{"formula": "O2 as a molecular interstitial in an amorphous oxide with cation composition Ga:Zn = 1:5", "case": "adjacent to a void, where the 0 charge state is a spin-triplet O2 molecule with one O coordinated to Zn at 2.49 Å and the other to no cation, EF at the conduction band edge, with respect to gaseous O2", "xc": "HSE06 hybrid DFT", "remark": "a learned potential made the glass; not checked against measurements, and a related check on crystals missed; without dispersion; one site in one model", "formation energy at charge 0 [eV]": 0.50, "formation energy at charge -1 [eV]": -0.05, "formation energy at charge -2 [eV]": -0.52}
{"formula": "oxygen vacancy in amorphous In–Ga–Zn–O (In:Ga:Zn = 2:1:2)", "case": "site average, EF at the conduction-band edge, referenced to ½O2", "xc": "r2SCAN meta-GGA", "remark": "a learned potential made the glass; not checked against measurements; some of its traps are shallow in r2SCAN, and may ionise in a larger cell", "formation energy at charge 0 [eV]": 3.67}
{"formula": "CH/CoSi2(110) with mixed Co/Si termination", "xc": "RPBE//rev-vdW-DF2", "remark": "the same calculation in rev-vdW-DF2 missed its lab check", "ΔEf [CH4(g)/H2(g) reference] [eV]": 1.36}
{"formula": "SiH3SiH2* on Br-precovered Mo(110), 5.3 Br nm⁻²", "case": "in-plane cell area 1.12 nm²", "xc": "r2SCAN+rVV10//rev-vdW-DF2", "remark": "the same calculation in rev-vdW-DF2 missed its lab check on clean surfaces; the layer rearranges into a higher form than its reference, and a lower one may exist; an adsorbed state may be short-lived", "ΔEf [SiH4(g)/H2(g) reference] [eV]": -1.86, "ΔE_ads relative to the clean surface (positive = weaker adsorption) [eV]": 0.61}
{"formula": "N(CH3)2/RuAl(100) (Al-terminated)", "xc": "rev-vdW-DF2", "remark": "this method missed its lab check", "E_f [CH4(g)/NH3(g)/H2(g) reference] [eV]": 0.83}
{"formula": "PH/CoAl(110) with mixed Al/Co termination", "xc": "optB88-vdW//rev-vdW-DF2", "remark": "the same calculation in rev-vdW-DF2 missed its lab check", "ΔEf [PH3(g)/H2(g) reference] [eV]": -1.50}
{"formula": "N on O's site in amorphous In-Ga-Zn oxide (In:Ga:Zn = 3:1:2)", "case": "mean over sites, Fermi level at the conduction band minimum, against ½N2 and ½O2", "xc": "DD-PBE0", "remark": "a learned potential made the glass; not checked against measurements, and a related check on crystals missed; a single hole may be bound too weakly", "formation energy at charge 0 [eV]": 4.69}
{"formula": "CH2OH(ads) on Ir(211)", "xc": "r2SCAN+rVV10//rev-vdW-DF2", "remark": "the same calculation in rev-vdW-DF2 missed its lab check; some starts fell apart, so it may be short-lived", "E_f [CH4(g)/H2O(g)/H2(g) reference] [eV]": 0.16}